Computed values

HSE06 ΔSCF run on a-SiO2/a-InGaZnO4 stack (model 2), Si atom (bonded to 3 O at 1.63 to 1.65 Å and 1 Si at 2.37 Å; 1.4 Å from the defect's centre; 5.6 Å into the amorphous SiO2 from the interface) at an O vacancy (charge 0; 5.7 Å into the amorphous SiO2 from the interface) in a stack (remark: atoms' shifts narrowly missed their lab check; one small model of the interface; the frozen core made Si's shifts 12% too large in test molecules) finished: silicon 2p binding energy minus its average over the interior of the amorphous SiO2 lacking the defect = -0.38 eV
DFT (r2SCAN) run on gallium zinc oxide (amorphous, 5 Ga per 1 Zn), Zn atom (bonded to 4 O; 3.02 Å from the defect) at interstitial H (charge -1; as a hydroxyl; nearest metals Ga at 2.4 Å, Ga at 2.5 Å, Ga at 2.5 Å, Ga at 2.7 Å and Ga at 2.9 Å) (remark: such values missed their lab check; a learned potential made the glass; metals trap two of the electrons; includes a lasting rearrangement of the glass) finished: ⁶⁷Zn NQCC (C_Q) = -13.8 MHz, asymmetry ηQ of the quadrupole coupling tensor = 0.71